LaCuSi (P63/mmc), uniaxial strain ∥ [11-20]: -3% by PBEsol => lowest ω_opt(Γ) (< 0 if imaginary) 77.65 cm-1
ReRh2 (Cmcm), +1% biaxial strain in the (010) plane by r²SCAN => longest Re bond length in the first coordination shell 2.730 angstrom, strain perpendicular to the (010) plane -0.664 %
Ti6Si2C (P-62m) by HSE06 => average DOS within approximately ±0.2 eV of the Fermi level 0.274 states/eV per atom
Sr3CaAu4Sb4 (Fmm2) by PBEsol (remark: doubtful: the cell and its end members may not have kept one structure) => excess enthalpy over a mechanical mixture of P-6m2 SrAuSb and P-6m2 CaAuSb 4.869 meV atom⁻¹